| Compound | System | Theory | Remark | E − 0.5 E(perovskite CaTiO<sub>3</sub>) − 0.5 E(perovskite CaHfO<sub>3</sub>) [meV per formula unit] |
|---|---|---|---|---|
| perovskite-type CaTiO<sub>3</sub>/CaHfO<sub>3</sub> superlattice with (001) interfaces | alternating layers 1 and 1 cation planes thick, mechanically free | HSE06 on r2SCAN+rVV10 geometries | not checked against measurements | 65.9 |